Simulation summary

Compound	Space group	Case	Functional	Result
Be3ZnTe4	No. 215	-	r2SCAN+rVV10	density 5.26 g/cm³; energy above competing phases 17 meV/atom; cohesive energy 3.38 eV/atom
CdMgO2	No. 166	O-site vacancy	the study of a defect (r2SCAN, against HSE06's band edges)	defect's formation energy in mid-gap, under the growth that favours it 0.29 eV